{"formula": "fragmentation of adsorbed SiH3SiHSiH3 into SiH3SiH and SiH3 adspecies on Si-terminated Mo5Si3(110)", "xc": "rev-vdW-DF2", "d_TS(Si–Si) of the breaking bond [Å]": 3.86, "absolute value of the transition-state imaginary frequency, frozen slab [cm⁻¹]": 48, "net adsorbate charge at the transition state from Bader analysis [e]": -0.36, "ZPE correction to E_a,fwd [eV]": 0.02}